Simulation summary

[PBE0] Mg3V2O8 (Cmce): calculated smallest direct gap = 5.755 eV [measured: optical gap = 3.85 eV (fundamental absorption boundary, optical absorption)]
[r²SCAN] Cu2GeSTe2 (Cm): density of states within about 0.4 eV of the Fermi level = 0.291 states/eV per atom, highest zone-centre vibration of the computed cell = 285.0 cm⁻¹